Computed values

GaAl₃Mo₄Zr₄ (space group Amm2), biaxially strained by +1.2% in the (001) plane by HSE => average DOS within approximately ±0.4 eV of the Fermi level 0.416 states/eV per atom, average in-plane stress (σxx + σyy)/2 (tensile > 0) 3.737 GPa
NbMoSi4C6 (space group P3m1) by BLYP => average DOS within approximately ±0.4 eV of the Fermi level 0.359 states/eV per atom, maximum local spin moment 0.000 μB
CuW₂Ta₃ (space group P4/mmm) by r2SCAN+D3(BJ)-ATM => average DOS within approximately ±0.4 eV of the Fermi level 0.811 states/eV per atom
Cu₈Ru₃Ni (space group P3̄m1), with the lattice vectors of Co₃NiCu₈ by LDA => average DOS within approximately ±0.4 eV of the Fermi level 0.668 states/eV per atom
Ni₃CaSr₂Si₆ (space group C2/m) by r2SCAN+rVV10 => average DOS within approximately ±0.4 eV of the Fermi level 0.330 states/eV per atom, excess enthalpy over a mechanical mixture of R3̄m SrNiSi₂ and R3̄m CaNiSi₂ 4.997 meV atom⁻¹
Mn₂VNb (space group Cmmm) by AM05 => average DOS within approximately ±0.4 eV of the Fermi level 0.586 states/eV per atom
PdFrH₂ (space group Cmcm) by r²SCAN => average DOS within approximately ±0.4 eV of the Fermi level 0.121 states/eV per atom
Pb5Se7 (space group C2/m) by GGA-PBEsol => average DOS within approximately ±0.4 eV of the Fermi level 0.488 states/eV per atom, Hill-averaged shear modulus GH 9.29 GPa, Young's modulus E in the Hill approximation 25.77 GPa, ν (Hill average) 0.387, polycrystalline longitudinal sound velocity 2.530 km/s, transverse wave speed cT in a polycrystalline solid 1.085 km/s